Calculated properties

We ran LDA on C8O4Te2 in Pca21 and found that its electron effective mass is 2.37 m_0. We ran r2SCAN on Hg3Cd2S5 in No. 160 and found that its calculated energy gap is 0.26 eV. We ran r²SCAN+D3(BJ) on N in Immm (at 3 GPa) and found that its electron effective mass is 1.44 m_0. When CoPt2Ni8 in No. 12 (ε_biax = -0.5% in the (010) plane) is calculated with HISS, the total magnetic moment per atom is 0.86 μB/atom.